| crystal | method | remark | result |
|---|---|---|---|
| tin(110) [I4₁/amd]/YGe(010) [Cmcm] junction | r²SCAN+rVV10 | - | work of separation 1.65 J m⁻²; minimum atom–atom distance between film and substrate 3.11 Å; contact potential difference Φ(Sn) − Φ(YGe) 1.93 eV |
| SrIn₂P₂(0001) [P6₃/mmc]/silver bromide (111) [Fm3̄m] junction | r²SCAN+rVV10 | - | work of separation 1.45 J m⁻²; minimum atom–atom distance between film and substrate 2.54 Å; interface dipole -1.85 eV |
| iridium(001) coating on lanthanum indate (100) | r²SCAN+rVV10 | this method failed a lab check: a work of adhesion's change between two substrates | work of separation 2.43 J m⁻²; adhesion work (no more than twice the surface energy of the metal) 2.43 J m⁻²; wetting angle 108 deg |
| sodium chloride (110) [Fm3̄m]/zinc oxide (112̄0) [P6₃mc] junction | r²SCAN+rVV10 | - | work of separation 0.685 J m⁻²; minimum atom–atom distance between film and substrate 2.22 Å; interface dipole -1.12 eV |